* tetragonal Rh2EuGe2 (#139), (1 0 0)-oriented surface, 4.1 Å thick: r2SCAN (remark: doubtful) DOS within ~0.2 eV of E_F 0.802 states/eV per atom
* Ru2Ir3Co2 (C2/m), (001) surface, 15.6 Å film: r2SCAN DOS within ~0.2 eV of E_F 1.051 states/eV per atom, spin polarisation near the Fermi level -26.04 %, largest local spin magnetic moment μ_spin 2.114 μ_B
* tetragonal FeCaPN (#129), (1 0 0)-oriented surface, 5.4 Å thick: HSE06 DOS within ~0.2 eV of E_F 0.130 states/eV per atom, spin polarisation near the Fermi level 86.51 %, largest local spin magnetic moment μ_spin 2.491 μ_B
* cubic WK3S4 (#217): r2SCAN+SOC DOS within ~0.2 eV of E_F 0.708 states/eV per atom